Computed values

| Crystal | Symmetry | System | Method | Remark | Result |
|---|---|---|---|---|---|
| intermetallic TiMoMn4 | F-43m, cubic | - | optB86b-vdW | - | DOS near E_F (about ±0.4 eV) 1.466 states/eV per atom |
| HfCu8In3 | Cm | Ag substituting for In (next to 12 Cu, 3 Hf and 1 In), 1 in 9 | HSE06 | - | DOS near E_F (about ±0.4 eV) 0.177 states/eV per atom |
| intermetallic Ti2CoIn | P-1, triclinic | - | HSE03 | - | DOS near E_F (about ±0.4 eV) 0.633 states/eV per atom |
| hafnium zirconium nitride (Hf3ZrN) | Pm-3m, cubic | oxygen replacing nitrogen, 1 in 8 | optB88-vdW | - | DOS near E_F (about ±0.4 eV) 0.798 states/eV per atom |
| Ga4N2AsSb | P-4m2, tetragonal | neutral gallium on the arsenic site, 32-atom cell | HSE06 | doubtful | DOS near E_F (about ±0.4 eV) 0.187 states/eV per atom |
| Ag2GeSSe2 | Cmc21, orthorhombic | - | PBEsol | - | DOS near E_F (about ±0.4 eV) 0.114 states/eV per atom |
| intermetallic CrNi9Cu2 | P4/mmm, tetragonal | neutral nickel on the chromium site, 48-atom cell | r2SCAN | - | DOS near E_F (about ±0.4 eV) 1.070 states/eV per atom; spin polarisation of the electronic states near the Fermi level -42.83 %; highest spin moment of any atom 2.410 μB |
| Y6BiP2Te3 | P-1, triclinic | - | MGGAC | - | DOS near E_F (about ±0.4 eV) 0.319 states/eV per atom |
| intermetallic Ti3Nb3Ir2 | R32, rhombohedral | neutral niobium vacancy defect, 32-atom cell | HSE06 | - | DOS near E_F (about ±0.4 eV) 0.649 states/eV per atom |
| cobalt silicide (Co3Si) | I4/mcm, tetragonal | - | HSE06 | - | DOS near E_F (about ±0.4 eV) 0.263 states/eV per atom; spin polarisation of the electronic states near the Fermi level -14.98 %; highest spin moment of any atom 1.779 μB |
| Pt2BiSbSe2 | Pm, monoclinic | - | BEEF-vdW | doubtful: the average over energy may be far from the value at the Fermi level itself, and can even change the other way | DOS near E_F (about ±0.4 eV) 0.454 states/eV per atom |
| intermetallic FeCo6Al5 | C2/m, monoclinic | cadmium replacing aluminum (site 3 of 3), 1 in 15 | r2SCAN | - | DOS near E_F (about ±0.4 eV) 0.459 states/eV per atom; spin polarisation of the electronic states near the Fermi level 14.65 %; net μ_spin per cell 18.18 μB; highest spin moment of any atom 3.015 μB |
| CaPt3B | Pm | neutral B-on-Pt antisite (12-fold site), 30-atom cell | PBEsol | - | DOS near E_F (about ±0.4 eV) 0.316 states/eV per atom |
| francium potassium cadmium fluoride (Fr2KCdF6) | I4/m, tetragonal | bromine replacing fluorine (site 1 of 2), 1 in 18 | r2SCAN | doubtful: the average over energy may be far from the value at the Fermi level itself, and can even change the other way | DOS near E_F (about ±0.4 eV) 0.646 states/eV per atom |
| intermetallic MoRu4Al3 | P4/mmm, tetragonal | neutral molybdenum vacancy defect, 32-atom cell | r2SCAN+D3(BJ) | - | DOS near E_F (about ±0.4 eV) 0.597 states/eV per atom |
| In3PSb2 | P-3m1, trigonal | - | HSE06 | - | DOS near E_F (about ±0.4 eV) 0.414 states/eV per atom |
| platinum palladium silicide (Pt6Pd4Si5) | C2, monoclinic | - | HSE03 | - | DOS near E_F (about ±0.4 eV) 0.274 states/eV per atom |
| Nb2Si3C5 | P3m1, trigonal | - | PBEsol | - | DOS near E_F (about ±0.4 eV) 0.344 states/eV per atom |
| intermetallic Sr5Tl3 | Fmmm, orthorhombic | neutral interstitial hydrogen atom, 32-atom cell | HSEsol | - | DOS near E_F (about ±0.4 eV) 0.832 states/eV per atom |
| intermetallic La2ScPt4Ga3 | P-4m2, tetragonal | neutral interstitial carbon atom, 30-atom cell | HSE06 | - | DOS near E_F (about ±0.4 eV) 0.457 states/eV per atom |
| K2MnI3Cl3 | Fmm2, orthorhombic | - | r2SCAN | - | DOS near E_F (about ±0.4 eV) 0.204 states/eV per atom; spin polarisation of the electronic states near the Fermi level 37.69 %; highest spin moment of any atom 3.358 μB |
| hafnium zirconium titanium telluride (HfZrTiTe6) | P3m1, trigonal | neutral zirconium self-interstitial, 36-atom cell | HSE12 | - | DOS near E_F (about ±0.4 eV) 0.284 states/eV per atom |
| Ca3InNSb2 | Immm, orthorhombic | tellurium replacing antimony, 1 in 10 | HSE06 | - | DOS near E_F (about ±0.4 eV) 0.089 states/eV per atom |
| strontium magnesium silicide (Sr2Mg5Si3) | P4mm, tetragonal | neutral interstitial hydrogen atom, 30-atom cell | r2SCAN | - | DOS near E_F (about ±0.4 eV) 0.229 states/eV per atom |